Computed values

According to PET-MAD-S 1.6 (machine-learned potential), ordered Cd0.75Zn0.25S0.5Te0.25Se0.25 in Pm (periodic 3/3 multilayer) has a formation energy from the elements of -0.7 eV per atom.
At the LAK level, SnPtS2SeTe in Pm (1 + 1 superlattice) (remark: doubtful: it includes the strain energy of another functional's geometry) shows a formation energy from the elements of -0.4 eV per atom.
According to DFT-PBE, ordered Mo0.5W0.5O3 in Fm-3m (periodic 1/1 multilayer) has a formation energy from the elements of -2.0 eV per atom.
At the PET-OMat-S (machine-learned potential) level, half-Heusler HfPdSn in F-43m shows a formation energy from the elements of -0.7 eV per atom.